First-principles data

MgNiO$_{2}$ (P4/mmm, no. 123) by PBEsol+U => highest polar longitudinal frequency 634 cm-1
Tl$_{2}$Cr$_{2}$O$_{7}$ (P$\bar{1}$, no. 2) by DFT-r2SCAN => highest polar longitudinal frequency 1011 cm-1
Cs$_{3}$Er$_{2}$I$_{9}$ (P6$_{3}$/mmc, no. 194) by r2SCAN and r2SCAN+rVV10 => highest polar longitudinal frequency 168 cm-1
Cs2CaH4 (I4/mmm) by DFT-r2SCAN => highest polar longitudinal frequency 1104 cm-1
SrGa2P2 (R-3m) by DFT-r2SCAN => highest polar longitudinal frequency 345 cm-1
YAB (YAl$_{3}$(BO$_{3}$)$_{4}$) (R32, no. 155) by DFT-r2SCAN => highest polar longitudinal frequency 1467 cm-1
Te (R$\bar{3}$, no. 148) by r2SCAN and r2SCAN+rVV10 => highest polar longitudinal frequency 147 cm-1
SrCuSbSe3 (P21/m) by r2SCAN and r2SCAN+rVV10 => highest polar longitudinal frequency 203 cm-1
orthorhombic CuFe$_{2}$S$_{3}$ by r2SCAN and HSE06 => highest polar longitudinal frequency 407 cm-1
Ag$_{2}$CuPS$_{4}$ (I$\bar{4}$, no. 82) by DFT-r2SCAN => highest polar longitudinal frequency 507 cm-1
CH3CoNa3O7P2 (P21/m) by r2SCAN+rVV10 and HSE06 => highest polar longitudinal frequency 3776 cm-1
antifluorite Rb$_{2}$O by r2SCAN and r2SCAN+rVV10 => highest polar longitudinal frequency 314 cm-1
Cd2Ta2O7 (Fd-3m) by DFT-r2SCAN => highest polar longitudinal frequency 751 cm-1
Ba2CaSnTe4 (P2/m) by r2SCAN and r2SCAN+rVV10 => highest polar longitudinal frequency 187 cm-1
Na$_{2}$Ta$_{4}$O$_{11}$ (R$\bar{3}$c, no. 167) by DFT-r2SCAN => highest polar longitudinal frequency 897 cm-1
LaAgSnTe$_{3}$ (P2$_{1}$/m, no. 11) by r2SCAN and r2SCAN+rVV10 => highest polar longitudinal frequency 151 cm-1